We ran DFT (r2SCAN) on tetragonal Mg$_2$NiAg (P4/mmm, no. 123) and found that its average volume per atom is 15.9 A^3/atom.

We ran DFT (r2SCAN) on tetragonal TlGd(PO$_4$)$_2$ (I$\bar{4}$m2, no. 119) and found that its average volume per atom is 12.2 A^3/atom.

When triclinic VHBrCl$_6$ (P1, no. 1) is calculated with r2SCAN+rVV10, the average volume per atom is 25.4 A^3/atom.

We ran DFT (r2SCAN) on pyrochlore Y$_2$Rh$_2$O$_7$ and found that its average volume per atom is 11.8 A^3/atom.

When Pd6Au3Al (P21/m) is calculated with DFT (r2SCAN), the average volume per atom is 15.5 A^3/atom.

When rhombohedral NaBa$_3$FeO$_6$ (R$\bar{3}$c, no. 167) is calculated with r2SCAN+U, the average volume per atom is 15.5 A^3/atom.

We ran DFT (r2SCAN) on cubic TiPdAuAl (F$\bar{4}$3m, no. 216) and found that its average volume per atom is 15.7 A^3/atom.

When tetragonal La$_2$RhIr$_3$As$_4$ (P$\bar{4}$m2, no. 115) is calculated with DFT (r2SCAN), the average volume per atom is 18.7 A^3/atom.

We ran DFT (r2SCAN) on monoclinic MoSb$_2$Se (P2$_1$/c, no. 14) and found that its average volume per atom is 25.4 A^3/atom.

When tetragonal AgSn$_2$GeAs$_4$ (I$\bar{4}$2m, no. 121) is calculated with r2SCAN+rVV10, the average volume per atom is 26.9 A^3/atom.

We ran DFT (r2SCAN) on AgBi2SbO6 (R3) and found that its average volume per atom is 14.7 A^3/atom.

We ran DFT (r2SCAN) on orthorhombic SrRu$_2$Ga$_5$ (Immm, no. 71) and found that its average volume per atom is 18.6 A^3/atom.

We ran DFT (r2SCAN) on L12 YAl$_3$ (Pm$\bar{3}$m, no. 221) and found that its average volume per atom is 19.1 A^3/atom.

When cubic Gd$_3$Ru$_4$Ge$_{13}$ (Pm$\bar{3}$n, no. 223) is calculated with DFT (r2SCAN), the average volume per atom is 18.4 A^3/atom.

We ran DFT (r2SCAN) on NaVWO6 (Cm) and found that its average volume per atom is 12.8 A^3/atom.

We ran r2SCAN+rVV10 on GaCl4 (C2/m) and found that its average volume per atom is 27.9 A^3/atom.

We ran DFT (r2SCAN) on Ba2EuNbO6 (C2/c) and found that its average volume per atom is 15.5 A^3/atom.

We ran DFT (r2SCAN) on hexagonal Zr$_9$Mo$_4$Si (P6$_3$/mmc, no. 194) and found that its average volume per atom is 20.6 A^3/atom.

When Y2Ni7Zn3 (P2/m) is calculated with DFT (r2SCAN), the average volume per atom is 14.0 A^3/atom.

We ran DFT (r2SCAN) on BaLa2IrO6(O2) (P2/m) and found that its average volume per atom is 13.7 A^3/atom.

We ran DFT (r2SCAN) on orthorhombic LaY$_6$Ni$_3$ (Cmc2$_1$, no. 36) and found that its average volume per atom is 25.7 A^3/atom.

We ran r2SCAN+rVV10 on CH5SeSBr3 (P1) and found that its average volume per atom is 17.6 A^3/atom.

We ran DFT (r2SCAN) on tetragonal Sc$_2$FeSnC (P4/mmm, no. 123) and found that its average volume per atom is 16.5 A^3/atom.

We ran r2SCAN+rVV10 on rhombohedral SrHfAs$_2$ (R3m, no. 160) and found that its average volume per atom is 24.6 A^3/atom.